{"formula": "Nb₂Mn₅AlB₂", "sg": "P4/mbm", "xc": "DFT-r2SCAN", "avg. Bader charge (Nb) [e]": 1.07, "avg. Bader charge (Mn) [e]": -0.16, "avg. Bader charge (Al) [e]": 0.85, "avg. Bader charge (B) [e]": -1.10}
{"formula": "Sr4NiTaO8", "sg": "Cmmm", "xc": "r2SCAN+U", "depth of the other spin channel's band edge below the valence band maximum [eV]": 0.70, "energy of the other spin channel's band edge above the conduction band minimum [eV]": 1.92}
{"formula": "YB₂C", "sg": "Pbam", "xc": "DFT-r2SCAN", "avg. Bader charge (Y) [e]": 1.76, "avg. Bader charge (B) [e]": 0.38, "avg. Bader charge (C) [e]": -2.52}
{"formula": "Ga3ZrCl7", "sg": "Cm", "xc": "r2SCAN+rVV10", "hole effective mass along [001] [m₀]": 0.59, "effective mass of holes in the b direction [m₀]": 1.8, "m_h* (⊥ bc plane) [m₀]": 8.6}
{"formula": "BaMg₄AgIn₂", "sg": "R-3m", "xc": "DFT-r2SCAN", "first-neighbor distance r(Mg–Ag) [angstrom]": 2.66, "first-neighbor distance r(Mg–In) [angstrom]": 2.85, "first-neighbor distance r(Ba–Mg) [angstrom]": 3.68}
{"formula": "YMg4Au", "sg": "P-62m", "xc": "DFT-r2SCAN", "electric field gradient V_zz at Y [×10²¹ V/m²]": 3.59, "Y quadrupolar asymmetry parameter η_Q": 0.78}
{"formula": "Nd₆N₃S₄Cl", "sg": "Pnma", "xc": "r2SCAN shifted to the HSE06 gap", "remark": "4f levels left out", "calculated absorption edge offset above E_g [eV]": 0.07, "threshold energy for direct absorption of 10 per micrometer [eV]": 3.36, "α_dir(589 nm) [per μm]": 1.2, "theoretical maximum power conversion efficiency of a 0.5 μm thick solar cell from direct absorption [%]": 20.2}
{"formula": "TiW₂Mn", "sg": "F-43m", "xc": "DFT-r2SCAN", "dip position in the reflection spectrum [nm]": 420, "dip reflectivity R_dip [%]": 50}
{"formula": "Ru₅Zn₂B₄", "sg": "Pbam", "xc": "DFT-r2SCAN", "calculated band gap E_g [eV]": 0.00}
{"formula": "RbK₂In₃F₁₂", "sg": "R-3m", "xc": "r2SCAN shifted to the HSE06 gap", "threshold energy for direct absorption of 1 per micrometer [eV]": 6.86, "calculated absorption edge offset above E_g [eV]": 0.14, "threshold energy for direct absorption of 10 per micrometer [eV]": 7.75, "α_dir(589 nm) [per μm]": 0.00, "theoretical maximum power conversion efficiency of a 0.5 μm thick solar cell from direct absorption [%]": 0.0}
{"formula": "Ba₃ScTe₅", "sg": "P6₃/mcm", "xc": "r2SCAN+rVV10", "tellurium 5p band centre (filled states only, Fermi level at zero) [eV]": -2.57}
{"formula": "Sc₂MgAu₂", "sg": "P4/mbm", "xc": "DFT-r2SCAN", "optical dielectric constant (real part, 633 nm)": -5.3, "absorptive part ε_2 of the complex permittivity for 633 nm light": 16}
{"formula": "TaWMo", "sg": "I4mm", "xc": "DFT-r2SCAN", "unscreened intraband plasma energy [eV]": 6.75, "minimum principal-axis bare plasma energy ħω_p,min [eV]": 6.23, "lowest plasmon frequency [eV]": 10.43, "localized surface plasmon resonance quality factor −ε_1/ε_2 at 633 nm": 0.03, "solar absorptance α_s (opaque) [%]": 37, "VLT (10 nm film) [%]": 20}
{"formula": "LaAgSeS", "sg": "R-3m", "xc": "DFT-HSE06", "calculated minimum direct band gap [eV]": 2.63, "calculated band gap including spin-orbit coupling [eV]": 2.54}
{"formula": "HfTiNb", "sg": "C2/m", "xc": "DFT-r2SCAN", "avg. Bader charge (Hf) [e]": 0.32, "avg. Bader charge (Ti) [e]": 0.42, "avg. Bader charge (Nb) [e]": -0.73}
{"formula": "K₂MnTe₂", "sg": "Ibam", "xc": "DFT-HSE06", "calculated minimum direct band gap [eV]": 3.43, "calculated band gap including spin-orbit coupling [eV]": 3.15}
{"formula": "HfRhIn", "sg": "Cmcm", "xc": "DFT-r2SCAN", "partial DOS of Hf 5d states at E_F per eV and Hf atom": 0.44, "partial DOS of Rh 4d states at E_F per eV and Rh atom": 0.20, "partial DOS of In 5s states at E_F per eV and In atom": 0.011, "partial DOS of In 5p states at E_F per eV and In atom": 0.17}
{"formula": "La₄RuZn", "sg": "C2/c", "xc": "DFT-r2SCAN", "first-neighbor distance r(La–Ru) [angstrom]": 2.57, "first-neighbor distance r(La–Zn) [angstrom]": 3.15}
{"formula": "Mg₂RuZn", "sg": "Imm2", "xc": "DFT-r2SCAN", "optical dielectric constant (real part, 633 nm)": 2.6, "absorptive part ε_2 of the complex permittivity for 633 nm light": 14}
{"formula": "SrAgIn2", "sg": "R3m", "xc": "DFT-r2SCAN", "worst-axis resistivity scaling figure of merit ρ_0 × λ [×10⁻¹⁶ Ω m²]": 23.7}
{"formula": "SrCu2(BO3)2", "sg": "I4/mcm", "xc": "r2SCAN+U", "calculated band gap E_g [eV]": 2.14}
{"formula": "Li₃Sc₃TiS₈", "sg": "R-3m", "xc": "DFT-r2SCAN", "ΔH_f [eV per atom]": -1.91}
{"formula": "Pt₅In₃", "sg": "Cmmm", "xc": "DFT-r2SCAN", "dip position in the reflection spectrum [nm]": 700, "dip reflectivity R_dip [%]": 56}
{"formula": "Y₃Ni₃Al", "sg": "Cmcm", "xc": "DFT-r2SCAN", "ΔH_f [eV per atom]": -0.47}